With r2SCAN+rVV10, we obtain for the reaction O-AlMeCl* + OH → O-AlCl(CH2)* + H2O (hydrogen abstraction by a radical; following O-H* + AlMe2Cl → O-AlMeCl* + CH4; the grafted Al is bonded to one O and one OH of the surface) on α-cristobalite SiO2(101) with 4.9 single silanols per nm² (1.63 nm² cell) (remark: not checked against measurements; no saddle was found) a forward barrier relative to the initial state of the path of 0.00 eV and an overall energy barrier including desorption (largest rise from any state to a subsequent one) of 0.44 eV.

With rev-vdW-DF2 on r2SCAN+rVV10 geometries, we obtain for the reaction Ta-N + H2 → Ta-H + H-N of one molecule with one Ta-N bond in Ta3N5 glass (for the bond with the lowest-energy transition state found) (remark: barely checked against measurements; a learned potential made the glass; probably about 0.2 eV too low, to judge by coupled cluster on molecules; the search is unsure in glasses with a metal; the attacked bond doesn't fully break) an Ea (from the molecule's lowest state next to the bond) of 0.21 eV.

Calculations on the reaction SiH(NMe2)3 → SiH(NMe2)2* + NMe2* (dissociative adsorption) on bare β-Si3N4(0001) (periodic cell with a 1.50 nm² cross section) with rev-vdW-DF2//r2SCAN+rVV10 (remark: r2SCAN+rVV10 missed its lab check on barriers; a higher saddle may lie on the way) yield an intrinsic activation energy (adsorbed state to transition state) of 1.11 eV, a transition-state energy relative to the separated reactants of -2.52 eV and a ΔE‡_rev of 0.02 eV.

Calculations on the reaction Ti(NMe2)4 → Ti(NMe2)3* + NMe2* (dissociative adsorption) on clean nickel (111) surface (0.83 nm² slab cell) with rev-vdW-DF2//r2SCAN+rVV10 (remark: r2SCAN+rVV10 missed its lab check on barriers; crowded by its periodic images) yield a ΔE‡ (from the adsorbed state) of 0.49 eV, a transition-state energy relative to the separated reactants of -1.46 eV, a backward reaction barrier of 0.44 eV and an effective energy barrier (largest climb from any state to any later state on the path) of 0.49 eV.